First-principles data

Q: What does r²SCAN+rVV10//rev-vdW-DF2 give for the reaction Ru(hfac)2(CO)2* → Ru(hfac)(CO)2* + hfac* on Ru(0001) precovered with 23.9 B per nm² (1.59 nm² cell, hfac: hexafluoroacetylacetonate) (remark: the same calculation in rev-vdW-DF2 missed its lab check on clean surfaces' barriers; the surface itself rearranges; the search may have missed a lower arrangement of the layer; only an estimate, as no saddle converged)?
A: The transition-state energy relative to the adsorbed reactant is 1.15 eV and the Ea,app (from the gas-phase reactant) is -0.21 eV.

Q: What does RPBE//rev-vdW-DF2 give for the reaction CHCCH* → CHC* + CH* on Rh(100)?
A: The transition-state energy relative to the adsorbed reactant is 0.93 eV.

Task: estimate the RPBE//rev-vdW-DF2 result for the reaction HCHO* → CH2* + O* on Ir(111) precovered with 2.9 PF3 per nm² (1.03 nm² cell).
Answer: transition-state energy relative to the adsorbed reactant 1.09 eV and change in transition-state energy from the clean surface, with both energies relative to the gas 0.14 eV

Task: estimate the rev-vdW-DF2 result for the reaction Mo(CH2CHCH2)Cp(CO)2* → Mo(CH2CHCH2)(CO)2* + (Cp)* on Mo(321) precovered with 1.8 CH2CHCH2 per nm² (surface cell area 1.67 nm²) (remark: this method missed its lab check on clean surfaces' barriers; the layer rearranges into a higher form than its reference, and a lower one may exist; an adsorbate's ring lies on the surface, and has nearly left its metal; the search may have missed a lower arrangement of the layer).
Answer: transition-state energy relative to the adsorbed reactant 0.64 eV